DFT results

- cubic InAs (F$\bar{4}$3m, no. 216), Sc substitutional on In, uncharged: PBEsol nearest-neighbor Sc–As distance (4 As atoms) 2.62 angstrom